Computed values

Ga<sub>2</sub>Al<sub>2</sub>PAs<sub>3</sub> (space group P-4m2, #115), (001) biaxial strain, ε = +1% / r²SCAN+D3(BJ)-ATM / reciprocal of the direction-averaged inverse hole effective mass 0.273 m0
Li<sub>2</sub>Mn<sub>3</sub>RhO<sub>8</sub> (space group R-3m, #166) / PBE+U / maximum site-projected spin moment 3.570 μ_B
tetragonal ordered Ba₀.₅Sr₀.₅HfO₃ (space group No. 123), under uniaxial strain of -2% in the [001] direction / PBEsol / E<sub>strained</sub> − E<sub>unstrained</sub> 6.373 meV per atom / tension-positive uniaxial stress -7.246 GPa
In3Ga3As5Sb (space group Cm), +0.75% uniaxial strain along [010] / GFN1-xTB (tight binding) / volume 25.8 Å3/atom
Ge<sub>6</sub>S<sub>3</sub>SeTe<sub>2</sub> (space group C2/m, #12) / r²SCAN (remark: doubtful: the gap is so narrow that the bands may be inverted) / electron band mass 0.07 m0
B2NP (space group R3m), -0.8% biaxial strain in the (11-20) plane / PBEsol / lowest zone-center optical phonon frequency (negative if imaginary) 285.9 cm⁻¹
MnRu4 (space group R-3m) / PBE / volume 13.5 Å3/atom
Rb2AgInCl6 double perovskite (space group Fm-3m), -1% biaxial strain in the (001) plane / PBEsol / electron band mass 0.26 m0